Computed values

According to rev-vdW-DF2, the band of the Si-Cl stretch of Cl bonded to Si (mixed with the motion of the slab's own bonds; 2 modes per cell) at the reacting site after the step SiH2Cl2(g) → SiH2Cl* + Cl* (at the two atoms of one dimer (bare Si and bare Si)) on (001) face of silicon (2×1 structure, rest of the surface covered with H) (2.4 nm² cell) (remark: not checked against measurements; the product may have lower forms) has an infrared intensity (per cell, field normal to the surface) of 32 km/mol.
According to r²SCAN+rVV10, a short-circuited SrMoO3/PbTiO3/SrMoO3 (001) capacitor with a tetragonal P4mm film and MoO2-terminated electrodes (17 cation planes thick, ending in PbO, cubic perovskite SrMoO3 strained to fit the film, abrupt single-domain model, planes counted from the interface that the polarization points away from) (remark: not checked against measurements) has a mean cation Bader charge in cation plane 7 of 1.43 e, a mean cation Bader charge in cation plane 8 of 2.30 e, a mean cation Bader charge in cation plane 9 of 1.43 e, a mean cation Bader charge in cation plane 10 of 2.29 e, a mean cation Bader charge in cation plane 11 of 1.43 e and a mean cation Bader charge in cation plane 12 of 2.28 e.
According to DFT (r2SCAN), an O atom (bonded to 2 Ga and 1 Zn; 3.53 Å from the defect) at an O vacancy holding two H (charge +2; as one H on metal and a hydroxyl; the missing O was bonded to 3 Ga; nearest metals Ga at 1.6 Å, Ga at 2.0 Å, Ga at 2.7 Å, Ga at 3.4 Å and Ga at 3.4 Å) in amorphous ternary oxide containing gallium and zinc in a mole ratio of 2 to 1 (remark: not checked against measurements; a learned potential made the glass; includes a lasting rearrangement of the glass; without the cell's charged background, about 0.2 eV higher per unit of positive charge; with the core hole its sign may differ) has an initial-state O 1s binding-energy shift (relative to its element's mean in the defect-free film) of -0.33 eV and an initial-state O 1s binding-energy shift (relative to the same atom without the defect) of 0.20 eV.
At the DFT (r2SCAN) level, an extra In atom in amorphous SiOₓ with x = 1.5 (charge +1, mean over cells) (remark: the glass is a bond-switching model) shows a net spin moment (at the transition state of migration) of 0 μB, a distance from In to its nearest atom (at the transition state of migration) of 2.40 Å and a strain energy of the glass (at the transition state of migration) of 0.75 eV.